compound	space group	system	method	remark	result
reaction CF₃NF₂(g) + e⁻ → CF₃⁻(g) + NF₂(g)	-	parent molecule: pentafluoromethylamine	B2GP-PLYP-D3(BJ)//ωB97X-D3(BJ)	not checked against measurements	0 K thermochemical limit for the reaction 0.88 eV
gas-phase dissociation RuCpMe(CO)2 → RuCpMe(CO) + CO	-	-	r²SCAN-D4//ωB97X-D3(BJ)	not checked against measurements	bond strength (BDE, 0 K) 2.38 eV
free-standing 2H-MoS₂ monolayer with Sb at the S site	-	-	HSE06 hybrid DFT	a charge is only barely stable	most stable charge state for EF at midgap -1 e; most positive stable charge state 1 e; stable charge state, min. -1 e
wurtzite BeO	-	Moᵢ center, using elemental reference phases for the atomic chemical potentials	HSE06 hybrid DFT	a lower state may be missing; a hybrid suits this metal reservoir poorly; not checked against measurements	formation energy E_f of the defect with charge -2 for a Fermi level at the top of the valence band 29.99 eV; formation energy E_f of the defect with charge -4 for a Fermi level at the top of the valence band 46.31 eV
amorphous InGaZnO4 with 6.9 OH per nm²	-	reaction O-H* + O-Hf(NMe2)3* → (O)2Hf(NMe2)2* + HNMe2 (later ligand exchange; following O-H* + Hf(NMe2)4 → O-Hf(NMe2)3* + HNMe2; the grafted Hf is bonded to one O and one OH of the surface), 1.16 nm² cell	r²SCAN+rVV10	this method missed its lab check on barriers; a lower path may exist; may be largely strain; one patch of a glass that a learned potential made	Ea from an intermediate 0.21 eV
gaseous LaCl	-	name: lanthanum monochloride	ωB97M-V//ωB97X-D3(BJ)	a ground state's spin is unsure; spin-contaminated	anion relaxation energy (E_relaxed − E_neutral geometry) -0.06 eV
Y in place of Hf paired with a vacancy of O at the 180° domain wall on (010) in polar orthorhombic (Pca21) Hf0.5Zr0.5O2	-	with the tetragonal pattern kept and the polar layers in register, cations ordered in planes that alternate along c, charge +1, defect at (0, 0, 0) and (-0.25, -0.25, 0.25) of the non-polar parent's cell, 3-fold O site, one defect per 53 Å² of wall	r²SCAN on r²SCAN+rVV10 geometries	not checked against measurements; the wall slides freely from some places; uncorrected for its images' field, which can attract the wall	Eb to the domain wall (positive if attractive) 1.072 eV
gas-phase dissociative ionization e⁻ + 1,2,4,5-C6H2F4 → C6H2F3 (SMILES Fc1[c]cc(F)c(F)c1) + F⁺ + 2 e⁻	-	parent molecule: 1,2,4,5-tetrafluorobenzene	r²SCAN-D4//ωB97X-D3(BJ)	-	0 K thermochemical limit for the reaction 22.73 eV
the gas-phase dissociative electron attachment e⁻ + NHBr → NH⁻ + Br	-	-	PBE0-D3(BJ)//ωB97X-D3(BJ)	not checked against measurements	0 K thermochemical limit for the reaction 2.01 eV
methylated amorphous SiO₂ with 2.8 × 10¹⁴ Si-CH₃/cm² and 1.4 × 10¹⁴ OH/cm² (SiOCH model)	-	reaction O-[C4H12NSi]* + Ta(NMe2)5 → O-Ta(NMe2)4* + [C4H12NSi]NMe2 (Ta(NMe2)5 = pentakis(dimethylamido)tantalum) at a full inhibitor layer of bis(dimethylamino)dimethylsilane (bound by SiMe2(NMe2)2 + H* → SiC4H12N* + C2H7N; 0.7 per nm²), 1.45 nm² supercell, gas pressure 10 Pa	transition-state theory on optB88-vdW//r²SCAN+rVV10	not checked against measurements; a higher saddle may lie on the way; from a constrained structure, not a true saddle; one patch of a glass that a learned potential made; the slab may have a lower form; with estimated vibrations	common logarithm of the forward reaction rate coefficient (per second, from the adsorbed state) at 250 °C -15.4
single W atom on freestanding 1H-MoSe₂ monolayer with an Se divacancy formed by removing the top and bottom Se atoms of one column	-	-	RPBE on r²SCAN+rVV10 geometries	the same calculation in r2SCAN+rVV10 missed its lab check	adsorption energy at the most stable site, relative to the isolated atom (positive = bound) 4.79 eV; saddle-point energy for passing through, measured from the free-atom limit -2.30 eV; energy at the global minimum site vs. adatom on the pristine sheet -3.81 eV; energy at the top of the pass-through path measured from the adatom state on the pristine monolayer -1.32 eV
Hf₀.₅Zr₀.₅O₂ (polar orthorhombic Pca2₁) doped with Pb on 6.25% of the cation sublattice and charge-balanced by vacancies on 3.12% of O sites	-	no applied stress, one SQS realization with cell contents Hf₁₅Zr₁₅Pb₂O₆₂	DFT-LDA	not checked against measurements	a lattice parameter 5.228 Å; b 4.987 Å; lattice parameter c 5.048 Å
a-InGaZnO (In:Ga:Zn = 3:1:2)	-	O atom (neighbours Ga at 1.81 Å (which has 4 O), Zn at 1.87 Å (4 O), In at 2.27 Å (6 O)), defect-free melt-quenched model 3, after rearrangement to a lower-energy configuration, 1 eV broadening, energies calibrated against the measured peak of ZnO	r²SCAN with a full core hole	such values missed their lab check; a learned potential made the glass	rising-edge energy at 0.25 Mb in the O K-edge absorption spectrum 531.85 eV; centre of gravity of the oxygen K-edge X-ray absorption spectrum over 528–548 eV 538.87 eV; photon energy of the 1st of 2 absorption maxima at the oxygen K edge 533.6 eV; O K-edge NEXAFS peak energy (2nd peak out of 2) 544.1 eV
aqueous protolytic equilibrium [Ga(C₂H₄NO₂)(H₂O)₄]²⁺ ⇄ [Ga(C₂H₄NO₂)(OH)(H₂O)₃]⁺ + H⁺	-	ligand, in any protonation state: glycinate	r²SCAN-D4/SMD//B3LYP-D4 with no outer waters and a literature proton hydration energy	the same calculation in ωB97M-V/SMD missed its lab check; the method's mean absolute error on like measurements is 4.0 log units	acid dissociation exponent at 25 °C -1.5
a-InGaZnO (In:Ga:Zn = 2:1:2)	-	O atom (bonded to 3 In and 1 Zn; 2.64 Å from the defect) at an O vacancy holding one H (charge +1; as H on metal; the missing O was bonded to 3 In and 1 Ga; nearest metals Ga at 1.8 Å, In at 2.4 Å, In at 2.5 Å, In at 2.5 Å and Ga at 3.6 Å)	r2SCAN meta-GGA	not checked against measurements; a learned potential made the glass; without the cell's charged background, about 0.2 eV higher per unit of positive charge; with the core hole its sign may differ	O 1s binding energy shift in the initial-state approximation, relative to the O mean in the pristine film 0.89 eV; change in the atom's initial-state O 1s binding energy on introducing the defect 0.38 eV
Ge-I	-	substitutional Er dopant	HSE06 hybrid DFT	an unsure finite-size correction; not converged with the cell's size; spin-orbit coupling matters here, and is left out; a charge may not be stable; this method missed its lab check; 4f levels left out	donor level (+/0) above Ev 0.01 eV; donor level (+/0) below Ec 0.75 eV
Sn-doped InGaZnO₄ (R3m, 25% of In sites substituted, 3.1×10²¹ cm⁻³)	-	Ga and Zn ordered into separate layers, periodic impurities in the neutral charge state, lattice vectors from r2SCAN before doping, SOC off	LAK on r²SCAN geometries	the same calculation in HSE06 missed its lab check	absorption-edge blueshift of the pristine host in the rigid-band approximation (RBA) at equivalent electron doping 1.960 eV; optical effective mass m*_opt from rigidly filling the undoped host's conduction band with as many electrons 0.646 m0; unscreened plasma energy of the undoped host in the rigid-band approximation at the same electron concentration 2.56 eV
ZnMe2 adsorbed on bare wurtzite ZnO(10-10)	-	0.75 intact molecules per nm²	rev-vdW-DF2//r²SCAN+rVV10	not checked against measurements; at best metastable, as a reacted form is lower in r2SCAN+rVV10	ΔE_ads (negative means binding) -1.00 eV
Mo	Im-3m	Al-Al pair (Al on Mo's site), 108-site supercell, 5.23 Å apart, on lattice sites 5.23 Å apart, sharing 2 host neighbours	RPBE on rescaled r²SCAN geometries	the same calculation in r2SCAN missed its lab check on indium's pairs in Cu and Ag; may not be converged with the k-mesh	binding energy (positive for attraction) 0.023 eV
a free-standing (101) film of 8 cation layers cut from polar orthorhombic (Pca21) Hf0.5Zr0.5O2	-	polar axis c, Hf and Zr in alternate planes, with 4 H2O taken up on each face per 37 Å² cell	r²SCAN+rVV10	not checked against measurements; it may have no barrier to the lower form; only metastable	avg. bond length (cation layer no. 7 from the +P surface) 2.135 Å; avg. bond length (cation layer no. 8 from the +P surface) 2.131 Å
Ga1 N1	-	Mo_{Ga} center, charge state +3, free-carrier scattering neglected, defect concentration 1 × 10²⁰ cm⁻³, directionally averaged	PBEsol (partly with r²SCAN force constants) + T-matrix and Boltzmann transport	the same calculation in r2SCAN missed its lab check on dopants that give free carriers; the defect's scattering is probably a little low; from a small supercell, whose images affect the defect strongly	LTC at room temperature with the defect modelled solely by changes in interatomic force constants 119 W m-1 K-1
gas-phase ion-pair formation e⁻ + Mo(dmae)2 → Mo(dmae)⁺ + dmae⁻ + e⁻	-	dmae: 2-dimethylaminoethoxo	B2GP-PLYP-D3(BJ)//ωB97X-D3(BJ)	not checked against measurements; a ground state's spin is unsure	0 K thermochemical limit for the reaction 8.80 eV
polar orthorhombic (Pca21) HfO2 with Gd on 6.25% of the cation sites and Nb on 6.25% of the cation sites	-	stress-free, one quasi-random Hf28Gd2Nb2O64 cell, single domain, axis 1 the long one and 3 along the polarization as counted from fluorite	HSE06 hybrid DFT	not checked against measurements	e33 -1.39 C/m²; e31 -2.16 C/m²; e32 -1.54 C/m²; e15 -0.34 C/m²; e24 0.60 C/m²
amorphous InGaO_x (In/Ga = 1/5)	-	O atom (neighbours Ga at 1.85 Å (which has 4 O), Ga at 1.90 Å (3 O), Ga at 1.96 Å (5 O); 3.2 Å from the defect) at an O vacancy holding one H (charge 0; as H on metal; the missing O was bonded to 1 In and 3 Ga; nearest metals Ga at 1.9 Å, Ga at 2.1 Å, In at 2.3 Å, Ga at 2.3 Å and In at 3.5 Å)	HSE06 on r²SCAN geometries	not checked against measurements; a learned potential made the glass; it may ionize in a larger cell; this form is never the stable one in HSE06	¹⁷O isotropic hfcc -113 MHz; principal ¹⁷O hyperfine coupling constant of smallest magnitude -104 MHz; oxygen-17 principal hyperfine parameter A of intermediate magnitude -104 MHz; principal ¹⁷O HFCC (largest in magnitude) -130 MHz